First-principles data

Crystal & Space group & System & Theory & Lowest optical phonon at the zone centre (negative if imaginary) [cm⁻¹] \\
\hline
tetragonal AlPd2Pt & P4/mmm & with the lattice vectors of PtPd2In & PET-MAD-S 1.6 (machine-learned potential) & 84.63 \\